{"compound": "CaYPd", "space_group": "C2/m", "method": "DFT-r2SCAN", "hydrostatic bulk modulus [GPa]": 47.4}
{"compound": "HfCo₆P₄", "space_group": "P-6m2, no. 187", "method": "DFT-r2SCAN", "hydrostatic bulk modulus [GPa]": 225}
{"compound": "CePdIn", "space_group": "P-62m, no. 189", "method": "DFT-r2SCAN", "hydrostatic bulk modulus [GPa]": 77.9}
{"compound": "ordered Hf₀.₇₅Zr₀.₂₅O₂", "space_group": "P1, no. 1", "method": "DFT-r2SCAN", "hydrostatic bulk modulus [GPa]": 218}